According to r2SCAN+SOC, BaCaZn (space group P4/mmm, no. 123) has a formation energy of -0.1 eV per atom. According to TPSS, MoCu$_{2}$ (space group I4/mmm, no. 139) (remark: doubtful: it includes the strain energy of another functional's geometry) has a formation energy of 0.2 eV per atom. According to r2SCAN+SOC, MgAg$_{2}$SbS$_{4}$ (space group I$\bar{4}$2m, no. 121) (remark: doubtful: it includes the strain energy of another functional's geometry) has a formation energy of -0.5 eV per atom. At the DFT-r2SCAN level, InGaAlBSb$_{4}$ (space group Pm, no. 6) shows a formation energy of 0.1 eV per atom. According to AM05, ZrMoCN (space group P31m, no. 157) (remark: doubtful: it includes the strain energy of another functional's geometry) has a formation energy of -0.5 eV per atom. At the r2SCAN+D3(BJ)-ATM level, AgCd$_{2}$GaS$_{4}$ (space group I$\bar{4}$2m, no. 121) (remark: doubtful: it includes the strain energy of another functional's geometry) shows a formation energy of -0.8 eV per atom. At the rVV10 level, TaPt$_{2}$Se$_{2}$S$_{3}$Te (space group Cm, no. 8) shows a formation energy of -0.5 eV per atom. At the MS0 level, Pb$_{4}$CdS$_{3}$Se$_{2}$ (space group I4mm, no. 107) shows a formation energy of -0.5 eV per atom. At the DFT-r2SCAN level, ordered In$_{0.5}$Al$_{0.5}$P$_{0.25}$Sb$_{0.75}$ (space group Pmm2, no. 25) shows a formation energy of -0.3 eV per atom. At the r2SCAN+rVV10 level, Ta3NbAs4 (space group C2) (remark: doubtful: it includes the strain energy of another functional's geometry) shows a formation energy of -0.7 eV per atom. According to AM05, YCoIn5 (space group P4/mmm) has a formation energy of -0.3 eV per atom. At the DFT-r2SCAN level, Nb$_{2}$RuAl$_{3}$ (space group P6$_{3}$/mmc, no. 194) shows a formation energy of -0.5 eV per atom. According to DFT-HSE06, RbPbSbBr$_{2}$Cl$_{4}$ (space group C2, no. 5) has a formation energy of -1.2 eV per atom. According to vdW-DF2, Au$_{3}$SbSe$_{4}$ (space group I$\bar{4}$2m, no. 121) has a formation energy of 0.0 eV per atom. At the r2SCAN+rVV10 level, Nb2O2IBr3 (space group P1) shows a formation energy of -1.9 eV per atom. At the SCAN level, PdBi$_{2}$ (space group Pa$\bar{3}$, no. 205) (remark: doubtful: it includes the strain energy of another functional's geometry) shows a formation energy of -0.2 eV per atom. At the DFT-PBEsol level, ordered Sc$_{0.5}$Al$_{0.5}$BN$_{2}$ (space group Pm, no. 6) shows a formation energy of -1.1 eV per atom. As measured, Nb2C (phase not stated) has a formation enthalpy of -195 kJ/mol, or -0.6737 eV/atom (298 K). According to DFT-PBEsol, Nb$_{2}$C (space group Pnnm, no. 58) has a formation energy of -0.6 eV per atom. At the DFT-HSE06 level, PdCoO$_{2}$ delafossite shows a formation energy of -1.1 eV per atom. At the RPA@r2SCAN level, LaPd$_{2}$Au (space group P4/mmm, no. 123) shows a formation energy of -0.7 eV per atom. At the PET-OMAD-S (machine-learned potential) level, YHfB$_{4}$ (space group P6/mmm, no. 191) (1 + 1 superlattice) shows a formation energy of -0.9 eV per atom. At the DFT-PBEsol level, NiAsTe (space group Pmn21) shows a formation energy of -0.2 eV per atom. According to DFT-HSE06, Cd2Zn2SeTe3 (space group P-4m2) has a formation energy of -0.6 eV per atom. At the DFT (LDA) level, AgRhCu$_{3}$ (space group P2/m, no. 10) (remark: doubtful: it includes the strain energy of another functional's geometry) shows a formation energy of 0.2 eV per atom.